Calculated properties

According to r2SCAN+D3(BJ), W-site Ca (Ca$_{\mathrm{W}}$) in triclinic CuO$_4$W (sublattice concentration 1/4) (remark: not the ground state) has a total spin moment per cell of 2 μ_B and a largest local magnetic moment (spin contribution) of 0.746 μ_B.
According to GGA-PBEsol, the (001) surface of CaIrIn4 [Pmma] (7.4 Å film) has a surface formation energy of 0.96 J m⁻².
According to MACE-MPA-0 (machine-learned potential), the (100) surface of Th2NBiO [I-4m2] (4.1 Å film) has a surface formation energy of 0.85 J m⁻².
At the GGA-PBEsol level, a neutral O vacancy defect (v$_{\mathrm{O}}$) in trigonal BiO$_6$PtRa [P312, No. 149] (27-atom cell, chemical potentials of the pure elements) (remark: doubtful: the cell isn't fully relaxed) shows an energy of formation of 1.18 eV.
According to HISS, orthorhombic Br$_3$ClPdTl$_2$ [Amm2, No. 38] has a calculated electronic band gap of 2.52 eV.
At the r2SCAN+SOC level, neutral interstitial Pd (Pd$_{\mathrm{i}}$) in monoclinic PdS$_8$Ti$_4$ [C2/m, No. 12] (periodic cell with 26 atoms) shows a D(E) averaged from about 0.4 eV below to about 0.4 eV above E$_F$ of 0.362 states/eV per atom.
According to rigid-ion Morse (force field), monoclinic Li$_2$O$_3$Ti(010) [C2/c, No. 15] (12.8 Å thick) has a surface formation energy of 2.11 J m⁻².
According to HSE06 hybrid DFT, the (110) surface of Mo5Ir4Rh [P4/mmm] (5.8 Å film) (remark: doubtful: it includes the strain energy of another functional's geometry) has a surface formation energy of 3.63 J m⁻².
At the HSE06 hybrid DFT level, a neutral I vacancy defect (v$_{\mathrm{I}}$) in monoclinic HIOPb [C2/m, No. 12] (32-atom cell, chemical potentials of the pure elements) (remark: doubtful: it includes the strain energy of another functional's geometry) shows an energy of formation of 2.76 eV.
At the r2SCAN+rVV10 level, a neutral Hf antisite on the Nb site (Hf$_{\mathrm{Nb}}$) in trigonal HfNbTe$_4$ [P$\bar{3}$m1, No. 164] (24-atom cell, chemical potentials of the pure elements) (remark: doubtful: it includes the strain energy of another functional's geometry) shows an energy of formation of -1.28 eV.
At the HSEsol level, Zn2HfGeO6 [R3] (remark: doubtful) shows a harmonic average of the effective mass of holes over crystal directions of 1.285 m0.
At the r2SCAN meta-GGA level, a neutral Cd antisite on the Te site (Cd$_{\mathrm{Te}}$) in tetragonal Cd$_7$Se$_5$Te$_2$ [I$\bar{4}$m2, No. 119] (28-atom cell, chemical potentials of the pure elements) shows an energy of formation of 3.29 eV.
According to HSE06 hybrid DFT, a neutral Se vacancy defect (v$_{\mathrm{Se}}$) in hexagonal HfSe [P6$_3$/mmc, No. 194] (periodic cell with 36 atoms) has a D(E) averaged from about 0.4 eV below to about 0.4 eV above E$_F$ of 0.277 states/eV per atom.
At the HSE06 hybrid DFT level, the (101) surface of Nb5Al3 [I4/mcm] (9.1 Å film) shows a D(E) averaged from about 0.2 eV below to about 0.2 eV above E$_F$ of 0.659 states/eV per atom.
At the r2SCAN meta-GGA level, orthorhombic GaGe$_4$La$_2$Zn$_3$ [C222, No. 21] shows a D(E) averaged from about 0.4 eV below to about 0.4 eV above E$_F$ of 0.306 states/eV per atom.
According to HSE06 hybrid DFT, a neutral O vacancy defect (Va$_{\mathrm{O}}$) (site 2 of 4) in triclinic F$_2$MnO$_8$P$_2$V [P$\bar{1}$, No. 2] (28-atom cell, chemical potentials of the pure elements) has an energy of formation of 0.89 eV.